1. NbWMn6 [P4/mmm, No. 123]: r2SCAN ΔH_f 0.11 eV atom⁻¹
2. Sc2RhO5 [Cmcm, No. 63]: r2SCAN ΔH_f -2.62 eV atom⁻¹
3. VSeF2 [P-1, No. 2]: r2SCAN+U+rVV10 ΔH_f -2.19 eV atom⁻¹
4. AlTiS3 [C2/m, No. 12]: r2SCAN+rVV10 ΔH_f -1.44 eV atom⁻¹
5. Th2TaOs5B2O2 [I4/mmm, No. 139]: r2SCAN ΔH_f -1.26 eV atom⁻¹
6. ZnGaAsPo [P63mc]: r2SCAN ΔH_f -0.30 eV atom⁻¹
7. ordered Sc0.75Al0.25N [Pmn2_1, No. 31]: r2SCAN ΔH_f -2.00 eV atom⁻¹
8. LaMgCo2 [Pmma, No. 51]: PBEsol ΔH_f -0.04 eV atom⁻¹